Compound  System  Functional  Remark  Shortest Ag-Ag distance in the cluster [Å]  d_min to surface O [Å]  net atomic charge summed over the cluster, Bader method [e]  Cluster-projected net spin moment, Hirshfeld scheme [μB]  Adhesion energy from a single-point free-cluster reference at the supported geometry (positive if bound) [eV]
5-atom silver nucleus on the clean RuO₂(110) surface  lowest flat-lying form  DFT (PBEsol)  the slab's magnetism may be an artefact  2.62  2.17  1.23  0.0  4.81